Calculated properties

gas-phase dissociative ionization e⁻ + W(CO)5(SMe2) → W(CO)5 + Me2S⁺ + 2 e⁻
functional: ωB97M-V//ωB97X-D3(BJ)
remark: not checked against measurements
thermochemical threshold energy at 0 K: 10.15 eV